DFT results

r2SCAN on HSE06 geometries gives a Be-on-Al substitution in aluminum nitride (charge 0, spin 1/2, about C3v symmetry, nucleus: Be with 3 N at 1.72 Å, part of the defect, 2.57 Å from the atom with the most spin) an isotropic ⁹Be hyperfine coupling a of 1.59 MHz, an axial ⁹Be hyperfine coupling b (A∥ = a + 2b) of -0.51 MHz, a quadrupole coupling eQVzz/h of ⁹Be of 1.93 MHz and a net spin on the atom (in its Voronoi cell) of 0.004 electrons. DD-PBE0 on HSE06 geometries gives a pair made of a Be-on-Ga substitution and a Fe-on-Ga substitution in gallium nitride (charge -1, spin 5/2, about C1 symmetry, nucleus: Be with 4 N at 1.82 to 1.84 Å, part of the defect, 3.13 Å from the atom with the most spin) an isotropic ⁹Be hyperfine coupling a of -0.49 MHz, an axial ⁹Be hyperfine coupling b (A∥ = a + 2b) of -0.35 MHz, a quadrupole coupling eQVzz/h of ⁹Be of -0.06 MHz and a net spin on the atom (in its Voronoi cell) of 0.012 electrons. DD-PBE0 on HSE06 geometries gives a pair made of a Be-on-Si substitution and a Ti-on-Si substitution in 4H-silicon carbide [P63mc] (4H polytype, charge -1, spin 1/2, on the hexagonal site of Si and the quasi-cubic site of Si, about C1 symmetry, nucleus: Be with 3 C at 1.82 to 1.84 Å, part of the defect, 2.25 Å from the atom with the most spin) an isotropic ⁹Be hyperfine coupling a of 2.52 MHz, an axial ⁹Be hyperfine coupling b (A∥ = a + 2b) of -1.41 MHz, a quadrupole coupling eQVzz/h of ⁹Be of 1.55 MHz and a net spin on the atom (in its Voronoi cell) of 0.053 electrons.